Compound & Symmetry & Method & Total m_s (with SOC) [μB per formula unit] \\
\hline
Ni9TaAs2 & P4/mmm & DFT-r2SCAN & 1.87 \\